Na2CuSiO4 (space group P4_2/m, no. 84) by DFT (r2SCAN) => net magnetization 0.12 μB/atom
SmS (space group Fm-3m) by DFT (PBE) (remark: 4f moments left out) => net magnetization 0.00 μB/atom
ZrFeCo (space group Imma, no. 74) by DFT (r2SCAN) => net magnetization 0.93 μB/atom
YCu2BS4 (space group I-42m, no. 121) by DFT (PBE) => net magnetization 0.00 μB/atom
TlInO2F2 (space group F222) by DFT (r2SCAN) => net magnetization 0.00 μB/atom
Li5Cu2O4(O2)2 (space group Amm2, no. 38) by DFT (PBE) => net magnetization 0.04 μB/atom
RbAuCl2 (space group P4/mmm, no. 123) by r2SCAN+rVV10 => net magnetization 0.00 μB/atom
NaThO(BO3) (space group P-6m2) by DFT (r2SCAN) => net magnetization 0.00 μB/atom